Calculated properties

Ta2W (I4/mmm), (001) surface, ending in Ta over W / DFT-r2SCAN / displacement of surface tantalum atoms away from the middle of the slab: -0.12 Å
indium phosphide, defect pair of a P antisite on the In site and a substitutional Se impurity at the P site (P_{In}–Se_{P}) / DFT-HSE06 / (2+/+) double donor level above the valence band: 0.19 eV / (2+/+) double donor level below the conduction band: 1.16 eV
ScRe2O6 (P21/c), (11-1) surface, ending in O over 2 O / DFT-r2SCAN / work function φ: 5.5 eV
Sr2MgTeO6 (C2/m), (20-1) surface, ending in half a plane of Mg over SrO2, from the bulk band edges / DFT-r2SCAN / electron affinity (EA): 1.1 eV
La5Nb2O12 (C2/m) / DFT-r2SCAN / magnetization M: 0.0 μB per atom
CrO(PO4) (P4/n) / DFT-HSE06 / calculated E_g (1L): 3.77 eV
Ca2LaRh (Cmcm), (021) surface, ending in La over Rh / DFT-r2SCAN / work function φ: 2.6 eV
ordered Hf0.5Zr0.5O2 (Pc), defect pair of a substitutional C impurity at the O site and the H interstitial (C_{O}–H_{i}), ordered alloy / DFT-HSE06 / net magnetic moment of the defect with charge +5: 0 μB / net magnetic moment of the defect with charge +3: 0 μB / net magnetic moment of the defect with charge +1: 0 μB / net magnetic moment of the defect with charge -1: 0 μB / net magnetic moment of the defect with charge -3: 0 μB
Hg (P6/mmm), (10-10) surface, ending in Hg over Hg / DFT-r2SCAN / work function φ: 4.2 eV [measured: Hg (solid, R-3m): work function 4.46 eV (polycrystal, 173 K, photoemission)]
SrSnO3 (Cmcm), Al on Sn's site / DFT-HSE06 / (2+/0) transition level above the valence band: 0.95 eV / (2+/0) transition level below the conduction band: 3.18 eV / acceptor ionization energy (0/-): 1.29 eV / (0/-) acceptor level below the conduction band: 2.83 eV
monoclinic hafnium oxide (P2_1/c), defect pair of a substitutional Ca impurity at the Hf site and the H interstitial (Ca_{Hf}–H_{i}) / PBE0 (remark: the host may rearrange around Ca_Hf–H_i(+1); the host may rearrange around Ca_Hf(0)) / pair binding energy (Ca_{Hf} (q = 0) + H_{i} (q = +1) → (Ca_{Hf}-H_{i}) (q = +1), positive = bound): 0.24 eV
Y6As3PSe2 (100) (C2/m), top layer Y2AsSe, then Y2AsP / DFT-r2SCAN / isotropic surface stress f (tensile positive): 1.5 N/m